We ran DFT-PBEsol on Cu substituting for Ir in Ru4Ir (R-3m) (1 in 7) and found that its energy of substitution is 0.78 eV. We ran DFT-r2SCAN on the point defect Li_Au (next to 2 In and 4 Sn) in Au4InSn5 (C2/m) (1/20 substitution) and found that its energy of substitution is 0.10 eV. When Si substituting for B in AgBO2 (C2/m) (1 in 8) is calculated with BEEF-vdW, the energy of substitution is 0.77 eV. When the point defect Cu_Pd in Zr3PtPd2Al3 (P31m) (1/6 substitution) is calculated with r²SCAN+rVV10, the energy of substitution is 0.89 eV. When the point defect Nb_Ta (site 1 of 2) in HfTa3C4 (I4/mmm) (1/12 substitution) is calculated with DFT-PBEsol, the energy of substitution is 0.10 eV. We ran DFT-HSE06 on Bi substituting for Mo (site 2 of 2) in ZrWMo2S8 (P3m1) (1 in 8) (remark: doubtful: it includes the strain energy of another functional's geometry) and found that its energy of substitution is 6.01 eV. When the point defect Co_Pt in Ti2Pt (I4/mmm) (1/9 substitution) is calculated with DFT-PBEsol, the energy of substitution is 1.34 eV. When the point defect Sc_Ca in CaCdPH (P63mc) (1/8 substitution) is calculated with r²SCAN+SOC (remark: doubtful), the energy of substitution is 1.44 eV. When the point defect Cd_Sc in ScMnAsO (P4/nmm) (1/8 substitution) is calculated with DFT-r2SCAN (remark: doubtful: it includes the strain energy of another functional's geometry), the energy of substitution is 4.72 eV. We ran SCAN+rVV10 on the point defect W_Hf (6-fold site) in Hf10VSnSb4 (C2) (1/20 substitution) (remark: doubtful: it includes the strain energy of another functional's geometry) and found that its energy of substitution is 1.15 eV. We ran DFT-r2SCAN on the point defect Tl_In (site 1 of 2) in indium orthovanadate-I (1/4 substitution) and found that its energy of substitution is 2.89 eV. When the point defect Hg_Au (10-fold site) in PdAu6 (P4/mmm) (1/24 substitution) is calculated with PET-OMAD-S (machine-learned potential), the energy of substitution is -0.27 eV.